Formula, Symmetry, System, Functional, Remark, Result
Ti2RuOs, Fm-3m, (110) surface, r2SCAN meta-GGA, -, electron work function 4.6 eV
LaInSb, P4/nmm, -, r2SCAN+rVV10, -, E_f -0.9 eV per atom
MgScTi2CN3, P4/mmm, -, r2SCAN meta-GGA, -, theoretical band gap 0.0 eV
SnCN2, R-3m, -, r2SCAN+rVV10, -, magnetization M 0.0 μB per atom
SmMgCu (21-31) surface, P-62m, -, r2SCAN meta-GGA, -, surface energy per unit area 1.1 J m⁻²
Ca19Pb3HgSn6As8Se16 (0001) surface, R-3m, -, r2SCAN+rVV10, -, surface energy per unit area 0.2 J m⁻²
Ni21Pd7B (4-3-11) surface, R-3, slab: large, r2SCAN meta-GGA, -, H2O adsorption energy (r2SCAN) -0.97 eV; NH3 adsorption energy (r2SCAN) -1.40 eV; r2SCAN adsorption energy difference (H2O minus NH3) 0.43 eV
GeAs4S8, F-43m, -, r2SCAN+rVV10, -, density 3.60 g/cm3; ΔE vs. competing phases 78 meV atom⁻¹; energy of cohesion 3.29 eV per atom
Sc2Hf5O13, P1, -, HSE06 hybrid DFT, -, volume 11 Å3/atom
α-bismuth triborate, -, -, HSE06+D3, -, E_f -2.2 eV per atom
BaSc2IrGe, P4/nmm, -, r2SCAN meta-GGA, -, largest site-resolved magnetic moment 0.11 Bohr magnetons; net magnetization 0.05 T; abs((N_↑ − N_↓)/(N_↑ + N_↓)) at EF 5 %; ferromagnetic stabilization energy relative to the lowest competing magnetic order 7 meV per magnetic atom
Ca2Pd2Ge3, Cmcm, -, r2SCAN meta-GGA, -, shear modulus of elasticity 48 GPa; Young's modulus 122 GPa
B6AsP5, P31m, -, an optimally tuned hybrid with spin-orbit coupling, -, theoretical band gap 1.9 eV
SmCuAl3, P4/nmm, -, r2SCAN meta-GGA, 4f moments left out, largest site-resolved magnetic moment 0.13 Bohr magnetons; net magnetization 0.01 T; abs((N_↑ − N_↓)/(N_↑ + N_↓)) at EF 3 %; ferromagnetic stabilization energy relative to the lowest competing magnetic order 36 meV per magnetic atom
KV10S4, P4/mmm, -, r2SCAN meta-GGA, -, Wulff-shape surface energy Σγ_hkl A_hkl/ΣA_hkl 0.66 J m⁻²; Wulff area fraction of the main facet family 55 %; ECS flatness 2.69; equilibrium crystal shape (ECS) elongation 1; energy of formation of a 5 nm nanocrystal -0.564 eV per atom
Ba2Zr7O16, P-31c, He interstitial defect, r2SCAN meta-GGA, in a cell of 50 atoms, Eb of one added He atom -0.84 eV; volume change on inserting one He atom 2.2 Å^3
Ba3B2N4 (barium nitridoborate), P2_12_12_1, -, r2SCAN meta-GGA, -, theoretical band gap 2.9 eV
PbCr2Sn3O8(PO4)4, P1, -, r2SCAN+rVV10, -, volume 14 Å3/atom
MgPdTeO6, P4_2nm, -, DD-RSH-CAM with spin-orbit coupling, -, theoretical band gap 3.0 eV
La4AlN3, P4mm, -, r2SCAN meta-GGA, -, E_f -1.3 eV per atom
ordered Mg0.25Zn0.75Se, P-43m, -, "the study of doping limits (r2SCAN+rVV10, against HSE06's band edges)", -, EF − EV at the p-type doping limit -0.17 eV; n-type dopability limit below the conduction-band minimum (CBM) -0.05 eV; larger of the n-type and p-type doping limits -0.05 eV
K3Gd3O5NH, Cmc21, (310) surface, r2SCAN meta-GGA, -, surface energy per unit area 0.7 J m⁻²
SrSbF7, P-1, -, r2SCAN meta-GGA, -, E_f -3.1 eV per atom
Rb2ZnCl4 (rubidium tetrachlorozincate), Pnma, (210) surface, r2SCAN+rVV10, -, surface energy per unit area 0.2 J m⁻²
AgCu2PtO4, Pnnm, -, r2SCAN meta-GGA, -, shear modulus of elasticity 31 GPa; Young's modulus 86 GPa
Cu2MgSiSe4, Pmn2_1, -, HSE06 hybrid DFT, -, theoretical band gap 2.1 eV
LuCo4Si2, P4_2/mnm, -, r2SCAN meta-GGA, the magnetic order is undecided, magnetization M 0.8 μB per atom
Pt8Al (301) surface, I4/mmm, -, r2SCAN meta-GGA, -, adsorption energy of intact H2O (r²SCAN) -0.78 eV
ZnPt11Sn12Te12, P1, "(-111) surface, slab: large", RPBE, -, DFT-RPBE adsorption energy E_ads of O 0.04 eV; CO adsorption energy (RPBE) -0.62 eV; RPBE adsorption energy difference ΔE_O − ΔE_CO 0.66 eV
Sn2IrO6, Pmma, -, r2SCAN meta-GGA, -, K0 232 GPa
TiCoGe, Pnma, interstitial O, r2SCAN meta-GGA, -, Eb of one added O atom 1.66 eV; volume change on inserting one O atom 7.0 Å^3; net cell magnetic moment change ΔM for one added O atom 0.04 Bohr magnetons
Bi5Ir3Mo12O48, R3, -, HSE06 hybrid DFT, -, theoretical Eg (direct) 2.94 eV